compound	symmetry	case	theory	result	observed
K2TiWN4	I-4	-	MACE-MPA-0 (machine-learned potential)	shear modulus (Hill average) 19.10 GPa; Young's modulus (Hill average) 50.34 GPa; elastic constant C11 97.20 GPa; elastic constant C12 17.28 GPa; elastic constant C13 35.62 GPa; elastic constant C33 52.50 GPa	-
Cu2In2S3Te	C2	-	MACE-MPA-0+D3(BJ) (machine-learned potential)	shear modulus (Hill average) 19.83 GPa; Young's modulus (Hill average) 53.88 GPa; Poisson's ratio (Hill average) 0.358; longitudinal speed of sound in a polycrystal 4.144 km/s; transverse speed of sound in a polycrystal 1.947 km/s; elastic Debye temperature 229.3 K	-
ScPt5As	P4/mmm	-	MACE-MPA-0 (machine-learned potential)	shear modulus (Hill average) 64.93 GPa; Young's modulus (Hill average) 175.0 GPa; elastic constant C11 259.2 GPa; elastic constant C12 167.7 GPa; elastic constant C13 149.4 GPa; elastic constant C33 274.2 GPa	-
SnSi4	Imm2	-	r²SCAN	shear modulus (Hill average) 56.52 GPa; Young's modulus (Hill average) 137.7 GPa; Poisson's ratio (Hill average) 0.218; Vickers hardness (empirical estimate) 8.534 GPa; longitudinal speed of sound in a polycrystal 6.806 km/s	-
Nb$_{3}$W$_{2}$	C2/m, #12	lattice fixed to that of V$_{3}$W$_{2}$	PET-OMat-S (machine-learned potential)	shear modulus (Hill average) 107.8 GPa; Young's modulus (Hill average) 299.5 GPa; Poisson's ratio (Hill average) 0.390; longitudinal speed of sound in a polycrystal 6.346 km/s; transverse speed of sound in a polycrystal 2.700 km/s; elastic Debye temperature 372.4 K	-
BaCaBiBr	R-3m, #166	-	r²SCAN	shear modulus (Hill average) 13.45 GPa; Young's modulus (Hill average) 34.83 GPa; elastic constant C11 45.50 GPa; elastic constant C12 24.01 GPa; elastic constant C13 19.89 GPa	-
FeCoNi4	C2/m	-	MACE-MPA-0 (machine-learned potential)	shear modulus (Hill average) 94.75 GPa; Young's modulus (Hill average) 245.2 GPa; Poisson's ratio (Hill average) 0.294; longitudinal speed of sound in a polycrystal 6.113 km/s; transverse speed of sound in a polycrystal 3.302 km/s; elastic Debye temperature 491.4 K	-
K4ThO4	C2/m	-	r²SCAN	shear modulus (Hill average) 16.76 GPa; Young's modulus (Hill average) 42.64 GPa; Poisson's ratio (Hill average) 0.272; longitudinal speed of sound in a polycrystal 3.657 km/s; transverse speed of sound in a polycrystal 2.046 km/s	-
WCo$_{3}$Al$_{2}$	P4/mmm, #123	-	MACE-MPA-0 (machine-learned potential)	shear modulus (Hill average) 117.7 GPa; Young's modulus (Hill average) 301.6 GPa; elastic constant C11 356.3 GPa; elastic constant C12 146.6 GPa; elastic constant C13 177.0 GPa; elastic constant C33 358.6 GPa	-
BaAl$_{2}$In$_{2}$O$_{7}$	P6$_{3}$/m, #176	P = 4.5 GPa	PBEsol	shear modulus (Hill average) 60.09 GPa; Young's modulus (Hill average) 159.4 GPa; elastic constant C11 228.1 GPa; elastic constant C12 121.3 GPa; elastic constant C13 102.5 GPa	-
Co2PdNi3	P2/m	-	MACE-MPA-0 (machine-learned potential)	shear modulus (Hill average) 96.99 GPa; Young's modulus (Hill average) 250.6 GPa; Poisson's ratio (Hill average) 0.292; longitudinal speed of sound in a polycrystal 5.936 km/s; transverse speed of sound in a polycrystal 3.217 km/s; elastic Debye temperature 469.1 K	-
CO2	P42/mnm	-	optB86b-vdW	shear modulus (Hill average) 3.95 GPa; Young's modulus (Hill average) 10.39 GPa; elastic constant C11 10.08 GPa; elastic constant C12 8.92 GPa; elastic constant C13 8.21 GPa	CO2 (solid, Pa-3): Young's modulus 13.12 GPa (80 K)
MgHg$_{2}$ZnTe$_{4}$	P3m1, #156	-	PET-OMAD-S (machine-learned potential)	shear modulus (Hill average) 12.19 GPa; Young's modulus (Hill average) 33.21 GPa; elastic constant C11 57.28 GPa; elastic constant C12 35.67 GPa; elastic constant C13 25.16 GPa; elastic constant C33 74.16 GPa	-
MnAl$_{2}$GeO$_{6}$	R3, #146	-	HSE06	shear modulus (Hill average) 113.1 GPa; Young's modulus (Hill average) 290.1 GPa; elastic constant C11 416.4 GPa; elastic constant C12 173.9 GPa; elastic constant C13 113.5 GPa; elastic constant C33 376.6 GPa	-
Sr$_{2}$AgBi	Fm-3m, #225	-	N12	shear modulus (Hill average) 22.82 GPa; Young's modulus (Hill average) 55.44 GPa; energy relative to the P4/mmm (form 1) structure -84.66 meV/atom; Poisson's ratio (Hill average) 0.215; longitudinal speed of sound in a polycrystal 3.131 km/s; transverse speed of sound in a polycrystal 1.887 km/s	-
Co$_{4}$RuAl$_{3}$	P4mm, #99	-	PET-OMat-S (machine-learned potential)	shear modulus (Hill average) 68.32 GPa; Young's modulus (Hill average) 179.9 GPa; elastic constant C11 200.8 GPa; elastic constant C12 167.0 GPa; elastic constant C13 125.8 GPa; elastic constant C33 232.1 GPa	-
CaAgSe$_{2}$	P4/mmm, #123	-	SevenNet-l3i5 (machine-learned potential)	shear modulus (Hill average) 19.46 GPa; Young's modulus (Hill average) 52.61 GPa; elastic constant C11 88.75 GPa; elastic constant C12 61.17 GPa; elastic constant C13 29.49 GPa; elastic constant C33 114.8 GPa	-
Sr2AuP	R3m	on the lattice of Ba2AuP	N12	shear modulus (Hill average) 8.56 GPa; Young's modulus (Hill average) 21.54 GPa; elastic constant C11 40.17 GPa; elastic constant C12 9.96 GPa; elastic constant C13 2.47 GPa	-
Ti4MnSe8	C2/m	-	PET-OMat-S (machine-learned potential)	shear modulus (Hill average) 27.97 GPa; Young's modulus (Hill average) 67.54 GPa; Poisson's ratio (Hill average) 0.208; longitudinal speed of sound in a polycrystal 3.783 km/s; transverse speed of sound in a polycrystal 2.298 km/s; elastic Debye temperature 273.2 K	-
Na$_{2}$HgSiS$_{3}$Se	Cm, #8	-	PBEsol	shear modulus (Hill average) 12.42 GPa; Young's modulus (Hill average) 33.08 GPa; Poisson's ratio (Hill average) 0.331; longitudinal speed of sound in a polycrystal 3.484 km/s; transverse speed of sound in a polycrystal 1.750 km/s	-
tetradymite-type Sb$_{2}$SeTe$_{2}$	-	-	rVV10	shear modulus (Hill average) 20.40 GPa; Young's modulus (Hill average) 51.15 GPa; elastic constant C11 76.53 GPa; elastic constant C12 19.94 GPa; elastic constant C13 22.61 GPa; elastic constant C33 40.71 GPa	-
Ga$_{2}$Al$_{2}$AsSb$_{3}$	C2, #5	-	MACE-MPA-0 (machine-learned potential)	shear modulus (Hill average) 26.98 GPa; Young's modulus (Hill average) 69.13 GPa; Poisson's ratio (Hill average) 0.281; Vickers hardness (empirical estimate) 4.074 GPa; longitudinal speed of sound in a polycrystal 4.354 km/s; transverse speed of sound in a polycrystal 2.402 km/s	-
Hf$_{2}$V$_{3}$Cu	R-3m, #166	-	MACE-MPA-0 (machine-learned potential)	shear modulus (Hill average) 37.74 GPa; Young's modulus (Hill average) 102.7 GPa; elastic constant C11 166.2 GPa; elastic constant C12 113.8 GPa; elastic constant C13 83.91 GPa; elastic constant C33 206.9 GPa	-
MnPt$_{7}$	R-3m, #166	-	PET-OMat-S (machine-learned potential)	shear modulus (Hill average) 57.62 GPa; Young's modulus (Hill average) 157.6 GPa; highest zone-centre vibration of the computed cell 189.2 cm⁻¹; Poisson's ratio (Hill average) 0.367; longitudinal speed of sound in a polycrystal 3.795 km/s; transverse speed of sound in a polycrystal 1.737 km/s	-